We ran HSE06 on r2SCAN geometries on an O atom (bonded to 2 In and 1 Zn; 3.46 Å from the defect) at interstitial H (charge -1; as a hydroxyl; nearest metals In at 2.3 Å, Zn at 2.3 Å, In at 2.4 Å, In at 2.5 Å and In at 2.9 Å) in amorphous oxide of In and Zn in the atomic ratio 2:1 (remark: such values missed their lab check; a learned potential made the glass; it may ionize in a larger cell; metals trap two of the electrons, and in HSE06 such forms are almost never as stable as charge +1; includes a lasting rearrangement of the glass) and found that its ¹⁷O C_Q is 2.83 MHz.
We ran r2SCAN on an O atom (bonded to 1 In and 2 Ga; 2.87 Å from the defect) at an O vacancy holding one H (charge +1; as H on metal; the missing O was bonded to 4 In; nearest metals In at 2.2 Å, In at 2.3 Å, In at 2.5 Å, In at 2.5 Å and Ga at 3.5 Å) in a-InGaZnO₄ at a low density of 5.53 g/cm³ (remark: such values missed their lab check; a learned potential made the glass) and found that its ¹⁷O C_Q is 6.28 MHz and its η (EFG) is 0.03.
When an O atom (bonded to 1 In and 2 Ga at 1.87 to 2.09 Å) in non-crystalline In–Ga–Zn oxide with [In]:[Ga]:[Zn] = 4:2:3 (defect-free, quenched sample 4) is calculated with r2SCAN with semicore states (remark: such values missed their lab check; a learned potential made the glass), the ¹⁷O C_Q is 4.38 MHz.
When an O atom (bonded to 3 In at 2.02 to 2.11 Å) in non-crystalline In–Ga–Zn oxide with [In]:[Ga]:[Zn] = 2:1:1 (defect-free, quenched sample 7) is calculated with r2SCAN (remark: such values missed their lab check; a learned potential made the glass), the ¹⁷O C_Q is 4.99 MHz and the η (EFG) is 0.66.